Computed values

r2SCAN meta-GGA predicts that a Ga atom (with a share of the trapped electrons; neighbours O at 1.85, 1.89 and 1.91 Å; nearest metal Ga at 2.57 Å; 1.72 Å from the defect) at an O vacancy (charge 0; the missing O was bonded to 1 In and 2 Ga; nearest metals Ga at 1.5 Å, Ga at 1.7 Å, In at 2.4 Å, In at 3.2 Å and Ga at 3.6 Å) in amorphous InGaZnO<sub>4</sub> generated with a cooling rate of 3 K/ps (remark: a learned potential made the glass) has a gain ΔN<sub>s</sub> in sphere-integrated s-state occupation, referenced to the same atom in the defect-free system of 0.06.